V8Rh [I4/mmm, #139]
functional: r²SCAN
density of states within about 0.4 eV of the Fermi level: 1.118 states/eV per atom

(110)-oriented Cs2AgRhF6 surface [Fm-3m, #225], 9.3-Å-thick slab
functional: GGA-PBEsol
calculated smallest direct gap: 0.561 eV

(10-10)-oriented TaCrAlC surface [P63mc, #186], 5.1-Å-thick slab
functional: r²SCAN+SOC
net magnetic moment: 0.6 μB/atom

LaMo11Ir4 [Immm, #71], near configuration
functional: r²SCAN
remark: doubtful: the cell's symmetry or starting geometry may have kept it from a lower structure
density of states within about 0.4 eV of the Fermi level: 1.093 states/eV per atom
interaction energy of the pair (negative for attraction): -0.749 eV

Ge2Sb4SeTe7 [Pm, #6], I_{Te} center (site 2 of 7), substitution level 1/14
functional: rev-vdW-DF2
calculated gap between filled and empty levels: 0.000 eV

(010)-oriented Sr2PbO4-type dicadmium stannate surface, 9.9-Å-thick slab
functional: r²SCAN+rVV10
ionization energy: 6.1 eV

NdTeCl, (001) slab, around 8 angstroms thick, outermost tellurium swapped out for sulfur
functional: GGA-PBEsol
calculated band gap: 0.3 eV

Mg3Zn3S2Te4 [P1, #1], Cu_{Mg} center (next to 2 S and 2 Te), substitution level 1/9
functional: LC-ωPBE
remark: doubtful
calculated widest gap near the Fermi level: 5.023 eV
calculated gap between filled and empty levels: 5.023 eV